{"formula": "VAgCs2Se4", "sg": "Fddd, no. 70", "xc": "HSE06", "calculated band gap [eV]": 2.0}
{"formula": "Cs5AlO4", "sg": "C2/c", "xc": "HSE06", "calculated band gap [eV]": 3.0}
{"formula": "Al4BaC2N2", "sg": "P42/m, no. 84", "xc": "HSEsol", "calculated band gap [eV]": 1.8}
{"formula": "MgSc3N", "sg": "Pm-3m, no. 221", "xc": "r²SCAN", "calculated band gap [eV]": 0.0}
{"formula": "Mn2Ga3AlO8", "sg": "R-3m", "xc": "r2SCAN+U", "calculated band gap [eV]": 2.5}
{"formula": "Sn4Rb2TeBr8", "sg": "I4/m, no. 87", "xc": "HSEsol", "calculated band gap [eV]": 2.7}
{"formula": "Ca7C3N6F8", "sg": "R-3m, no. 166", "xc": "r2SCANh", "calculated band gap [eV]": 4.7}
{"formula": "Se8S", "sg": "C2, no. 5", "xc": "r2SCAN+rVV10", "calculated band gap [eV]": 1.2}
{"formula": "YBO3 (yttrium borate)", "sg": "R-3c, no. 167", "xc": "DD-RSH-CAM with spin-orbit coupling", "calculated band gap [eV]": 9.0}
{"formula": "UPaCs2O6", "sg": "Fm-3m, no. 225", "xc": "HSE06", "calculated band gap [eV]": 3.8}
{"formula": "GeS (germanium monosulfide)", "sg": "R-3m, no. 166", "xc": "HSE06", "calculated band gap [eV]": 0.4, "expt.": "GeS (orthorhombic, Pnma): band gap 1.8 eV"}
{"formula": "SnGeTe2", "sg": "P63mc, no. 186", "xc": "HSE06 with spin-orbit coupling", "calculated band gap [eV]": 0.2}